[rev-vdW-DF2] α-quartz SiO2(10-10) with 7.6 vicinal silanols per nm², ordered monolayer of the silanetriol C10H7F17O3Si (O-H* + R-Si(OH)3 → O-Si(OH)2R* + H2O, R = 1H,1H,2H,2H-perfluorodecyl) (remark: not checked against measurements; the silanes aren't cross-linked; a small difference, which magnifies errors): reaction energy per added molecule (on going from 2.55 to 3.82 per nm², negative if favourable) = -1.2 eV
[HSE06 on r2SCAN geometries] amorphous InGaZnO4 with a low mass density of 5.24 g cm⁻³, O atom (bonded to 2 In, 1 Ga and 1 Zn; 2.65 Å from the defect) at an O vacancy with one H 2.5 Å away (charge -1; as H on metal; the missing O was bonded to 2 In and 2 Zn; the metals nearest to the vacant site are In at 1.7 Å, Zn at 1.8 Å, In at 2.1 Å, Zn at 2.3 Å and Ga at 3.4 Å) (remark: such values missed their lab check; a learned potential made the glass; it may ionize in a larger cell; metals trap two of the electrons, and in HSE06 such forms are almost never as stable as charge +1; the sign means little, as η is near 1): quadrupole coupling C_Q of ¹⁷O = -2.14 MHz
[DFT-r2SCAN] amorphous GaZnO_x (Ga/Zn = 1/5), Ga atom (bonded to 4 O; 3.38 Å from the defect) at an O vacancy holding two H (charge 0; as two H on metals; the missing O was bonded to 2 Ga and 1 Zn; nearest metals Ga at 1.8 Å, Zn at 2.0 Å, Ga at 2.8 Å, Zn at 3.2 Å and Zn at 3.3 Å) (remark: not checked against measurements; a learned potential made the glass; includes a lasting rearrangement of the glass; with the core hole its sign may differ): initial-state Ga 1s binding-energy shift (relative to its element's mean in the defect-free film) = 0.35 eV, initial-state Ga 1s binding-energy shift (relative to the same atom without the defect) = 0.21 eV
[a mean-field microkinetic model on RPBE//rev-vdW-DF2 (worse than guessing on published processes)] thermal MoOCl4/SiCl4/H2 ALD of MoSi2 on tetragonal MoSi2(110) with Mo/Si termination, doses: 10 Pa for 2 s then 100 Pa for 10 s then 100 Pa for 10 s, with 5 s purges (remark: this model missed its lab check; etching; that may be false, as this functional puts deposition too far uphill; the amount may depend on the film's assumed reach; etching may be this functional's error): net Mo growth per cycle (400 °C) = -4.1 atoms/nm², net Si growth per cycle (400 °C) = -8.2 atoms/nm²
[DFT-r2SCAN] Ga2O3 (gallia) (space group C2/m), cleavage along a (100) plane decorated with H interstitials, monoclinic β-gallia structure, b < c < a, β 104°, 11.29 H nm⁻² (2 H per primitive cell of the surface), neutral, cleavage plane in a 1.83 Å gap between layers, both cleaved faces ending in O (remark: the guests' form in the crystal is probably only metastable): traction (at a rigid opening of 2.2 Å) = 1.04 GPa
[r2SCAN+rVV10] β-Si3N4(0001) with 6.0 NH2 and 6.0 NH per nm², band of the Hf-N stretch of NH2 bonded to Hf (mixed with the motion of the slab's own bonds; one mode per cell) at the reacting site after the step N-H* + N-Hf(NH2)3* → (N)2Hf(NH2)2* + NH3 (earlier: HfCl4 binds at N-H and loses Cl as HCl, then NH3 replaces the grafted group's Cl with NH2, releasing HCl (three times)), 1.5 nm² cell (remark: not checked against measurements; the product may have lower forms; less sure, as it couples to atoms that were held): infrared intensity (per cell, field normal to the surface) = 23 km/mol
[harmonic transition-state theory on optB88-vdW//rev-vdW-DF2] reaction Ti(CH3CH(CH3)O)4* → Ti(CH3CH(CH3)O)3(CH3C(CH3)O)* + H* on Si-terminated C54-TiSi2(111) precovered with 7.7 CH3 per nm², slab area 1.82 × 10⁻¹⁴ cm² per cell (remark: the same calculation in rev-vdW-DF2 missed its lab check on clean surfaces' barriers; the surface itself rearranges; a lower path may have been missed; may be too fast, as any rise to the separated fragments isn't counted): log10 of the reaction probability per collision from the gas (300 °C, if the layer doesn't block it) = -13.9
[r2SCAN+rVV10//rev-vdW-DF2] the reaction N2H4* → NH2NH* + H* on Mo(321) precovered with 3.0 (CH3)3CN per nm², 1.67 nm² cell (remark: the same calculation in rev-vdW-DF2 missed its lab check on clean surfaces' barriers; the layer has a lower arrangement that the search missed; the search may have missed a lower arrangement of the layer; the clean surface's cell may differ in width): energy of the transition state less that on the clean surface, both relative to the gas = 0.22 eV
[HSE06 on r2SCAN geometries] S-doped 3C-SiC (F-43m) with 3.12% of the C sites substituted (1.5×10²¹ cm⁻³), regularly spaced neutral dopants, constrained to the pristine r2SCAN cell, no SO coupling (remark: not checked against measurements): number of free electrons per dopant = 2, computed band gap of the undoped host = 2.223 eV
[DD-PBE0 on HSE06 geometries] MgO (space group Fm-3m), Rh on Mg's site, charge +2, spin 1/2, about D4h symmetry, nucleus: O with 1 Rh at 1.99 Å and 5 Mg at 2.15 to 2.29 Å, 1.99 Å from the atom with the most spin, mean of 4 alike: isotropic ¹⁷O hyperfine coupling a = -5.95 MHz, axial ¹⁷O hyperfine coupling b (A∥ = a + 2b) = -11.8 MHz, quadrupole coupling eQVzz/h of ¹⁷O = -5.45 MHz, net spin on the atom (in its Voronoi cell) = 0.060 electrons
[binary-encounter-Bethe (BEB) theory on G0W0 levels//ωB97X-D3(BJ)] gaseous BrF2, name: bromine difluoride (remark: not checked against measurements): electron energy at the peak of the ionization cross section = 97 eV
[rev-vdW-DF2] clean silver (111) surface, ordered monolayer of the sulfonic acid C12H26O3S (R-SO3H → RSO3* + ½ H2, R = dodecyl), packing density 3.47 molecules/nm², 1 per supercell: number of gauche bonds in the tails = 0 per cell, mean number of bonds to the surface = 3 per molecule, mean bond length from the molecule's O to the surface's Ag = 2.37 Å
[optB88-vdW//rev-vdW-DF2] surface reaction H2O_ads → OH_ads + H_ads on single-crystal Rh(100) (remark: not checked against measurements): reaction energy (each species adsorbed separately) = -0.31 eV
[rev-vdW-DF2] SiI2(ads) on HfSi(210) (Si-term., b < c < a): shortest bond from adsorbate I to surface Hf = 2.95 Å, shortest bond from adsorbate Si to surface Si = 2.38 Å, shortest bond from adsorbate Si to surface Hf = 2.62 Å, longest I-Si bond length within the adsorbate = 2.77 Å
[DFT-r2SCAN] amorphous In-Ga oxide (In:Ga = 1:2), O atom (bonded to 1 In and 2 Ga at 1.84 to 2.12 Å) (the higher in coupling of 2 such), defect-free, quenched sample 4 (remark: such values missed their lab check; a learned potential made the glass; the sign means little, as η is near 1): quadrupole coupling C_Q of ¹⁷O = 4.81 MHz, field-gradient asymmetry η = 0.96
[DFT-PBEsol] Al3Sc (scandium trialuminide) (space group Pm-3m), randomly distributed substitutional Mg on Al sites, concentration 16% on the aluminum sublattice, 12.0 per 100 sites overall: typical distance from Mg to the nearest Mg = 2.95 Å, typical distance from Mg to the nearest Sc = 2.94 Å, typical distance from Mg to the nearest Al = 2.90 Å, typical distance from Sc to the nearest Sc = 4.03 Å, typical distance from Sc to the nearest Al = 2.87 Å, typical distance from Al to the nearest Al = 2.88 Å
[DFT-r2SCAN] SiGe (F-43m) with Be on 3.12% of the Ge sites (7.3×10²⁰ cm⁻³), ordered alloy, periodic array of neutral dopants, at the undoped r2SCAN lattice, no spin-orbit coupling (remark: not checked against measurements): dopant scattering potential for holes (rms matrix element times cell volume, between states 0.57 Å⁻¹ apart and 0.34 eV from the band edge) = 80 eV Å³
[r2SCAN with HSE06 band edges] ordered In0.25Al0.75P (space group P-43m), Mg on the In site, ordered structure, atoms exchanged with the bulk elements (remark: not checked against measurements): formation energy with Fermi level in mid gap = -0.13 eV, most stable charge with Fermi level in mid gap = -1 e
[HSE06 ΔSCF] Si3N4 on Si(001), added F atom (bonded to 1 Si at 1.65 Å; 0.6 Å into the Si from the interface) at an N vacancy with added 2 F (charge +1; 0.2 Å into the Si from the interface) in a stack (remark: atoms' shifts narrowly missed their lab check; one small model of the interface): core-level F 1s binding energy (from the valence band maximum of Si, calibrated to one measured line) = 685.65 eV
[r2SCAN-D4//ωB97X-D3(BJ)] gas-phase dissociative ionization e⁻ + Al(NMe2) → Al + NMe2⁺ (rearranged) + 2 e⁻ (remark: not checked against measurements): thermochemical threshold energy at 0 K = 9.52 eV
[rev-vdW-DF2] the reaction Hf(NH)Br4* → HfBr4* + NH* on Hf/N-terminated HfN(100) (remark: this method missed its lab check; the saddle has no imaginary mode on a rigid slab; the barrier may be too low, as DFT didn't follow the whole path): activation barrier from the adsorbed reactant = 1.99 eV
[rev-vdW-DF2//r2SCAN+rVV10] a rearranged form of bare monoclinic ZrO2(001), after replacing 0.9 O per nm² by 2 Cl each, 1.07 nm² cell: shift of the vacuum level from the unmodified surface (against the potential deep in the slab) = 0.29 eV
[r2SCAN on HSE06 geometries] wurtzite aluminium nitride (space group P6_3mc), Ti on the Al site neighboring Ca on the Al site, charge -1, spin 1/2, about Cs symmetry, nucleus: Ti with 4 N at 1.90 to 2.05 Å, part of the defect and with the most spin (remark: transition-metal guests' couplings missed their lab check; the orbital term is left out, and may be large; in a test radical the isotropic part was over 25% off the all-electron value): axial ⁴⁷Ti hyperfine coupling b (A∥ = a + 2b) = 14.3 MHz
[ωB97M-V/SMD//B3LYP-D4 with 12 explicit outer waters] aqueous [Rh(C6H5N3)(OH)(H2O)4]²⁺, octahedral, singlet, ligand bound by 1 ring N, protonated at ring N; ligand, in any protonation state: benzotriazole: total intrinsic atomic orbital charge on the outer waters = 0.49 e
[DFT-r2SCAN] amorphous InZnO_x (In/Zn = 1/5), O atom (bonded to 4 Zn; 3.74 Å from the defect) at interstitial H (charge -1; as a hydroxyl; nearest metals Zn at 2.5 Å, Zn at 2.6 Å, Zn at 2.6 Å, Zn at 2.7 Å and In at 2.7 Å) (remark: not checked against measurements; a learned potential made the glass; it may ionize in a larger cell; metals trap two of the electrons, and in HSE06 such forms are almost never as stable as charge +1; includes a lasting rearrangement of the glass; without the cell's charged background, about 0.2 eV higher per unit of positive charge; with the core hole its sign may differ): initial-state O 1s binding-energy shift (relative to its element's mean in the defect-free film) = 0.15 eV, initial-state O 1s binding-energy shift (relative to the same atom without the defect) = 0.06 eV
[DFT-r2SCAN] amorphous In-Ga-Zn oxide (In:Ga:Zn = 3:2:1), Zn atom (bonded to 4 O; 3.99 Å from the defect) at an O vacancy holding one H (charge -1; as H on metal; the missing O was bonded to 2 In, 1 Ga and 1 Zn; nearest metals Ga at 1.9 Å, Zn at 2.1 Å, In at 2.2 Å, In at 2.4 Å and In at 3.6 Å) (remark: such values missed their lab check; a learned potential made the glass; it may ionize in a larger cell; metals trap two of the electrons, and in HSE06 such forms are almost never as stable as charge +1): quadrupole coupling C_Q of ⁶⁷Zn = 22.6 MHz, field-gradient asymmetry η = 0.10
[DFT-r2SCAN] amorphous In-Ga-Zn oxide (In:Ga:Zn = 3:1:2), Zn atom (bonded to 4 O; 3.84 Å from the defect) at an O vacancy holding two H (charge 0; as two H on metals; the missing O was bonded to 2 In, 1 Ga and 1 Zn; nearest metals In at 2.0 Å, In at 2.2 Å, Ga at 2.3 Å, Zn at 2.8 Å and Ga at 3.3 Å) (remark: such values missed their lab check; a learned potential made the glass; includes a lasting rearrangement of the glass): quadrupole coupling C_Q of ⁶⁷Zn = 37.8 MHz, field-gradient asymmetry η = 0.50
[rev-vdW-DF2 on r2SCAN+rVV10 geometries] one Na adatom on free-standing monolayer 1H-MoS2 with two S vacancies, one per face at the closest possible separation, under 6% biaxial tensile strain (remark: the same calculation in r2SCAN+rVV10 missed its lab check): binding energy (at its deepest site, against the free atom, positive if bound) = 2.44 eV, energy relative to an adatom on the pristine sheet (at its deepest site) = -0.40 eV
[ωB97X-D3(BJ)] gaseous RhH(hfac)I(CO), hfac: hexafluoroacetylacetonate: dipole moment = 2.22 D
[r2SCAN+rVV10] pristine Ir(111), band of the skeletal bend at CH bonded to two C and Co (mixed with the bend of CH bonded to two C and Co; the higher in wavenumber of 2 such; one mode per cell) at the reacting site after the step CoCp(CO)2 → Co(C5H5)(CO)* + CO*, computational cell 1.0 nm² in area (remark: not checked against measurements; the product may have lower forms): infrared intensity (per cell, field normal to the surface) = 0.7 km/mol
[r2SCAN + spin-orbit coupling + Boltzmann transport] Pd3Be (space group Cmcm) (remark: the same calculation in r2SCAN missed its lab check): phonon-limited resistivity at 373 K (along a) = 4.98 μΩ cm, phonon-limited resistivity at 373 K (along b) = 7.67 μΩ cm, phonon-limited resistivity at 373 K (along c) = 10.4 μΩ cm, phonon-limited resistivity at 373 K (averaged over directions) = 7.02 μΩ cm
[r2SCAN+rVV10//rev-vdW-DF2] SiH2I on Co/Si-terminated CoSi(100) with 20.5 preadsorbed Co atoms/nm², slab area 1.17 × 10⁻¹⁴ cm² per cell (remark: the same calculation in rev-vdW-DF2 missed its lab check on clean surfaces; the energy of spin polarization is rev-vdW-DF2's; an adsorbed state may be short-lived; the slab's lower magnetic state isn't used): formation energy (against SiH4(g), HI(g) and H2(g)) = -3.81 eV